HSE06+D3 run on GeAs4Te7 in P-3m1 finished: frequency of the highest optical mode at Γ calculated with the HSE06 hybrid functional, neglecting LO–TO splitting = 218 1/cm